First-principles data

We ran HSE06 hybrid DFT on O-deficient, Ni-doped monoclinic ZrO₂ (P21/c), 6.25% of cation sites holding Ni and 3.12% of O sites empty for charge neutrality (0 GPa, Zr₃₀Ni₂O₆₂ quasirandom supercell, single configuration) (remark: not checked against measurements) and found that its min(apc, bpc, cpc) is 5.154 Å, its intermediate edge length of the pseudocubic cell is 5.178 Å and its length of the longest pseudocubic cell edge is 5.319 Å.
We ran r2SCAN-D4//ωB97X-D3(BJ) on gaseous Si(CH2SiMe3)Cl3 (name: trichloro(trimethylsilylmethyl)silane) (remark: this method's mean absolute error is over its lab check's limit) and found that its adiabatic EA is 0.50 eV.
We ran HSE06-D3(BJ)//r2SCAN+rVV10 on the reaction NH2* + H* → NH3(g) (recombinative desorption) at two neighbouring top atoms (Ga-NH2 and Ga-H) on otherwise H-terminated GaN(0001) with one Al atom substituted at the nearest equivalent top-layer site not bonded to the reaction site (75% H coverage of the top-layer atoms, lateral cell area 1.05 nm²) (remark: r2SCAN+rVV10 missed its lab check on barriers; the surface rearranged as it relaxed) and found that its energy barrier measured from the start of the path is 1.76 eV, its reverse reaction barrier relative to the adsorbed product state is 0.56 eV and its ΔE‡_overall, largest rise from any state to a subsequent one, desorption step included is 3.05 eV.
When the Hᵢ-Ca_{Ga} complex in GaN (spin magnetic moments of 1 and 0 μB in charge states +1 and 0, respectively) is calculated with HISS (remark: this method missed its lab check), the charge-state transition level (0/+1) referenced to the VBM is 0.40 eV and the charge-state transition level (0/+1) under the CBM is 3.66 eV.
When an O atom (bonded to 2 In and 1 Zn at 1.97 to 2.13 Å) in non-crystalline In–Ga–Zn oxide with [In]:[Ga]:[Zn] = 5:1:3 (pristine structure from quench run 3) is calculated with HSE06 on r2SCAN geometries (remark: such values missed their lab check; a learned potential made the glass), the ¹⁷O C_Q is 3.19 MHz.
We ran r2SCAN meta-GGA on wurtzite GaN with Sc on 8.33% of the cation sites ((0001) film at +1% biaxial strain, one quasi-random Ga44Sc4N48 cell, single domain) (remark: not checked against measurements) and found that its second-order elastic constant C11 is 321 GPa, its second-order elastic constant C12 is 121 GPa, its second-order elastic constant C13 is 100 GPa, its second-order elastic constant C33 is 330 GPa and its second-order elastic constant C44 is 93 GPa.
We ran ωB97X-D3(BJ) on the reactant complex of the gas-phase reaction HfCp2Cl2 + Si(OH)(CH3)(OSiH3)2 → Hf(OSi(CH3)(OSiH3)2)Cp2Cl + HCl (singlet; second reactant: a molecular model of a silanol beside a methyl; surface modeled: a low-k organosilicate) and found that its scissile Hf–Cl bond distance is 2.44 Å, its Mayer bond index of the Hf-Cl bond that the reaction cleaves is 0.89, its scissile H–O bond distance is 0.97 Å, its Mayer bond index of the H-O bond that the reaction cleaves is 0.88, its separation of the hafnium and oxygen atoms between which the reaction forms a bond is 4.34 Å and its Mayer bond index of the Hf-O bond that the reaction creates is 0.00.
When the initial uptake of Mo(CO)6 with no inhibitor on clean W(110) vs. a-Si₃N₄ bearing 4.3 NH₂/nm² and 4.3 NH/nm² (gas-phase precursor at a pressure of 10 Pa) is calculated with transition-state theory on optB88-vdW//r2SCAN+rVV10 (no better than guessing on published processes) (remark: r2SCAN+rVV10 missed its lab check on sticking probabilities; first steps on ideal surfaces, not a film's selectivity; one patch of a glass that a learned potential made; the slab has a lower form; this approach missed its lab check on selectivity; uptake on W(110) may be too high), the log10 of the ratio of the uptake rate on W(110) to that on Si₃N₄ at 150 °C is 10.4, the log10 of the ratio of the uptake rate on W(110) to that on Si₃N₄ at 250 °C is 9.2 and the log10 of the ratio of the uptake rate on W(110) to that on Si₃N₄ at 350 °C is 8.4.
We ran DD-RSH-CAM on N on O's site in YAG (Y3Al5O12) [Ia-3d] and found that its shortest N–Al separation, defect charge 0 is 1.85 Å, its off-center displacement of N (charge state 0) is 0.09 Å, its shortest N–Al separation, defect charge -1 is 1.79 Å and its off-center displacement of N (charge state -1) is 0.07 Å.
When the gas-phase ion-pair dissociation e⁻ + WClBr₄ → WClBr₃⁺ + Br⁻ + e⁻ is calculated with r2SCAN-D4//ωB97X-D3(BJ) (remark: not checked against measurements), the thermochemical threshold Eth(0 K) is 6.62 eV.
When the Hᵢ-V_{Si} complex in β-SiC (3C polytype, charge -1, spin 1, about C3v symmetry, nucleus: C with 3 Si at 1.83 Å, with the most spin, mean of 3 alike) is calculated with HSE06 hybrid DFT, the smallest-magnitude principal component of the carbon-13 HFC tensor is 38.0 MHz, the middle principal component of the carbon-13 HFC tensor (ordered by magnitude) is 38.8 MHz, the principal ¹³C hyperfine coupling constant of largest magnitude is 108 MHz and the core polarisation term of the ¹³C isotropic HFCC is -26.5 MHz.
When Pca2₁ HfO₂ with La on 6.25% and Ta on 6.25% of the cation sites (0 GPa, Hf₂₈La₂Ta₂O₆₄ quasirandom supercell, single configuration) is calculated with r2SCAN meta-GGA (remark: not checked against measurements), the bulk modulus K (VRH) is 206 GPa and the Hill shear modulus, GH is 107 GPa.
When HfO₂ (polar orthorhombic Pca2₁) doped with Sm on 6.25% of the cation sublattice and charge-balanced by vacancies on 1.56% of O sites (0 GPa, Hf₃₀Sm₂O₆₃ quasirandom supercell, single configuration) is calculated with HSE06 hybrid DFT (remark: not checked against measurements), the mean high-frequency relative permittivity is 4.38.
When Rh on Al's site in L12 Al3Sc [Pm-3m] is calculated with r2SCAN meta-GGA (remark: not checked against measurements), the P_min, lowest principal value of the elastic dipole tensor Pij (P > 0 for expansion) is -3.1 eV, the intermediate principal elastic dipole component (sign convention: positive = expansive) is -0.9 eV and the largest eigenvalue of the defect force-dipole tensor (positive when the defect expands the lattice) is -0.9 eV.
We ran r2SCAN-D4//ωB97X-D3(BJ) on the gas-phase ion-pair formation e⁻ + TiHF → TiF⁺ + H⁻ + e⁻ (remark: not checked against measurements) and found that its thermochemical threshold Eth(0 K) is 9.20 eV.
We ran rev-vdW-DF2 on the reaction Pt(MeCp)* + H* → Pt* + MeCpH* on Si-terminated PtSi(011) (axes b < a < c) (MeCpH: 1-methylcyclopentadiene) (remark: the saddle is only one stage's, and another may be higher; DFT didn't follow the whole path; the saddle is mainly another motion than the bond's breaking) and found that its TS Pt···C distance (bond cleavage) is 2.14 Å, its C···H distance in the TS geometry (bond making) is 1.10 Å, its absolute value of the transition-state imaginary frequency, frozen slab is 47 cm⁻¹, its Bader charge on the adsorbate in the transition state (net) is -1.41 e and its ΔE_ZPE‡ for the forward reaction is 0.09 eV.